monoclinic Ag2TeO4 (space group C2/m) / r2SCAN meta-GGA / elastic constant C11: 164 GPa / elastic constant C12: 60.2 GPa / elastic constant C13: 115 GPa / elastic constant C22: 231 GPa / elastic constant C23: 61.4 GPa / elastic constant C33: 172 GPa
monoclinic Cs3PaPu2S6 (space group C2/m) / r²SCAN+rVV10 / elastic constant C11: 73.5 GPa / elastic constant C12: 17.1 GPa / elastic constant C13: 25.4 GPa / elastic constant C22: 74.7 GPa / elastic constant C23: 25.6 GPa / elastic constant C33: 80.2 GPa
monoclinic Y3Pd2Ga4 (space group C2/m) / r2SCAN meta-GGA / elastic constant C11: 154 GPa / elastic constant C12: 77.1 GPa / elastic constant C13: 48.4 GPa / elastic constant C22: 168 GPa / elastic constant C23: 63.9 GPa / elastic constant C33: 145 GPa
cubic MgNiPtAl (space group F-43m) / r2SCAN meta-GGA / elastic constant C11: 163 GPa / elastic constant C12: 148 GPa / elastic constant C44: 92.3 GPa
monoclinic AgAs2 (space group P2_1/c) / r2SCAN meta-GGA / elastic constant C46: -11.2 GPa
CuZn3Ga (space group Cmcm) / r2SCAN meta-GGA / elastic constant C11: 165 GPa / elastic constant C12: 78.6 GPa / elastic constant C13: 81.6 GPa / elastic constant C22: 181 GPa / elastic constant C23: 54.6 GPa / elastic constant C33: 98.3 GPa
orthorhombic ordered W0.5Mo0.5C (space group Pmm2) / r2SCAN meta-GGA / elastic constant C11: 945 GPa / elastic constant C12: 171 GPa / elastic constant C13: 170 GPa / elastic constant C22: 688 GPa / elastic constant C23: 234 GPa / elastic constant C33: 684 GPa
orthorhombic Sc6Rh5Au (space group Cmmm) / r2SCAN meta-GGA / elastic constant C44: 53.9 GPa / elastic constant C55: 53.3 GPa / elastic constant C66: 21.2 GPa
triclinic Rb4HfO4 (space group P-1) / r2SCAN meta-GGA / elastic constant C45: -0.3 GPa / elastic constant C46: 0.9 GPa / elastic constant C56: -0.6 GPa
monoclinic Y4As2PSe (space group P2/m) / r2SCAN meta-GGA / elastic constant C46: 19.1 GPa
monoclinic BiOsSe (space group P2_1/c) / r2SCAN meta-GGA / elastic constant C46: -22.7 GPa
Nd2Ti4O11 (space group C2/c) / r2SCAN meta-GGA / elastic constant C46: 2.8 GPa
triclinic BaCaCo2Fe2O7 (space group P1) / r²SCAN+U / elastic constant C45: -1.8 GPa / elastic constant C46: 1.4 GPa / elastic constant C56: 2.5 GPa
monoclinic Sn5Se5S (space group C2/m) / r²SCAN+rVV10 / elastic constant C44: 14.9 GPa / elastic constant C55: 31.4 GPa / elastic constant C66: 13.8 GPa / elastic constant C15: -11.2 GPa / elastic constant C25: 0.0 GPa / elastic constant C35: 13.9 GPa
monoclinic Sr3Zn3Ga (space group C2/m) / r2SCAN meta-GGA / elastic constant C44: 20.4 GPa / elastic constant C55: 13.4 GPa / elastic constant C66: 20.8 GPa / elastic constant C15: -0.7 GPa / elastic constant C25: 2.5 GPa / elastic constant C35: 3.7 GPa
tetragonal MgRu2Sn2 (space group P4/mbm) / r2SCAN meta-GGA / elastic constant C11: 192 GPa / elastic constant C12: 147 GPa / elastic constant C13: 99.4 GPa / elastic constant C33: 243 GPa / elastic constant C44: 73.0 GPa / elastic constant C66: 41.3 GPa
orthorhombic Sc3Zr (space group Pmmn) / r2SCAN meta-GGA / elastic constant C44: 34.1 GPa / elastic constant C55: 36.9 GPa / elastic constant C66: 34.7 GPa
monoclinic V3WMo (space group C2/m) / r2SCAN meta-GGA / elastic constant C46: -32.5 GPa
NaMnCl3 (space group R-3) / r²SCAN+U / elastic constant C11: 52.5 GPa / elastic constant C12: 25.5 GPa / elastic constant C13: 20.9 GPa / elastic constant C33: 43.7 GPa / elastic constant C44: 13.1 GPa / elastic constant C14: -0.6 GPa
monoclinic Zr3CoGa3 (space group C2/m) / r2SCAN meta-GGA / elastic constant C11: 242 GPa / elastic constant C12: 85.3 GPa / elastic constant C13: 51.0 GPa / elastic constant C22: 170 GPa / elastic constant C23: 94.6 GPa / elastic constant C33: 230 GPa
triclinic C18H14F4I2N2S2 (space group P-1) / r²SCAN+rVV10 / elastic constant C11: 16.2 GPa / elastic constant C12: 2.2 GPa / elastic constant C13: 5.3 GPa / elastic constant C22: 18.8 GPa / elastic constant C23: 8.6 GPa / elastic constant C33: 22.1 GPa
monoclinic Bi2InO4F (space group C2/m) / r2SCAN meta-GGA (remark: elastically unstable) / elastic constant C44: 42.7 GPa / elastic constant C55: 69.2 GPa / elastic constant C66: 17.0 GPa / elastic constant C15: 23.7 GPa / elastic constant C25: 28.9 GPa / elastic constant C35: 26.7 GPa
monoclinic PbTaF7 (space group P2_1/m) / r2SCAN meta-GGA / elastic constant C11: 76.6 GPa / elastic constant C12: 39.6 GPa / elastic constant C13: 34.4 GPa / elastic constant C22: 95.3 GPa / elastic constant C23: 44.3 GPa / elastic constant C33: 91.1 GPa
tetragonal Co2AlSi (space group P4/mmm) / r2SCAN meta-GGA / elastic constant C11: 347 GPa / elastic constant C12: 150 GPa / elastic constant C13: 155 GPa / elastic constant C33: 310 GPa / elastic constant C44: 147 GPa / elastic constant C66: 143 GPa
RbLi6(BO3)2F (space group Pnma) / r2SCAN meta-GGA / elastic constant C44: 15.1 GPa / elastic constant C55: 48.6 GPa / elastic constant C66: 19.4 GPa
orthorhombic Nb3AlB4 (space group Pmmm) / r2SCAN meta-GGA / elastic constant C11: 505 GPa / elastic constant C12: 145 GPa / elastic constant C13: 128 GPa / elastic constant C22: 401 GPa / elastic constant C23: 172 GPa / elastic constant C33: 337 GPa
orthorhombic Mn3Ta2Se8 (space group Pbam) / r2SCAN meta-GGA / elastic constant C11: 27.4 GPa / elastic constant C12: 12.8 GPa / elastic constant C13: 6.9 GPa / elastic constant C22: 44.7 GPa / elastic constant C23: 10.3 GPa / elastic constant C33: 125 GPa
monoclinic HfTi2Ni3PdAs4 (space group Pm) / r2SCAN meta-GGA / elastic constant C11: 208 GPa / elastic constant C12: 107 GPa / elastic constant C13: 96.8 GPa / elastic constant C22: 225 GPa / elastic constant C23: 110 GPa / elastic constant C33: 266 GPa
Cu2CoSnSe4 (space group I-42m) / r2SCAN meta-GGA / elastic constant C11: 87.3 GPa / elastic constant C12: 56.0 GPa / elastic constant C13: 53.0 GPa / elastic constant C33: 86.0 GPa / elastic constant C44: 36.3 GPa / elastic constant C66: 39.7 GPa
orthorhombic TaMoS4 (space group Cmm2) / r²SCAN+rVV10 (remark: elastically unstable) / elastic constant C44: -7.9 GPa / elastic constant C55: 80.5 GPa / elastic constant C66: 24.2 GPa
Cu2NiGeS4 (space group C2) / r2SCAN meta-GGA / elastic constant C46: -4.7 GPa
SrLaPt2 (space group P21/m) / r2SCAN meta-GGA / elastic constant C11: 102 GPa / elastic constant C12: 61.0 GPa / elastic constant C13: 45.7 GPa / elastic constant C22: 96.5 GPa / elastic constant C23: 59.9 GPa / elastic constant C33: 96.0 GPa